Calculated properties

According to HISS, trigonal Cs2AgIrCl6 (P-3m1) has a calculated Eg of 4.20 eV. At the r2SCAN+D3(BJ) level, tetragonal AuBiOSe (P4/nmm) (on the lattice of AgBiOSe) shows a lowest zone-center optical phonon frequency (negative if imaginary) of -93.53 cm^-1. At the PET-OMat-S (machine-learned potential) level, tetragonal MoAu2Cu (P4/mmm) shows a modulus of rigidity (Hill average) of 45.56 GPa, a VRH Young's modulus of 125.0 GPa, an elastic constant C11 of 225.2 GPa, an elastic constant C12 of 128.9 GPa, an elastic constant C13 of 143.6 GPa and an elastic constant C33 of 181.6 GPa. At the optB88-vdW level, monoclinic AlGa3N3Sb (Cm) shows an electronic DOS in a window of about ±0.2 eV centered on the Fermi energy of 0.188 states/eV per atom. According to r2SCAN+SOC, tetragonal BaCaZn (P4/nmm) has a heat of formation of -0.14 eV/atom. At the DFT-HSE06 level, tetragonal Pt4NiAu (P4/mmm) (remark: doubtful) shows a heat of formation of -0.13 eV/atom. At the TM level, orthorhombic La2Y2O4TeSe (Amm2) shows a heat of formation of -3.13 eV/atom. At the PET-MAD-S 1.6 (machine-learned potential) level, trigonal LaAlWO6 (P312) shows an elastic constant C44 of 60.77 GPa, a Voigt-Reuss-Hill Poisson ratio ν_VRH of 0.313, an isotropic aggregate VP of 6.048 km s⁻¹, a transverse elastic wave velocity in the polycrystal of 3.156 km s⁻¹ and a Debye temperature derived from elastic moduli of 449.9 K.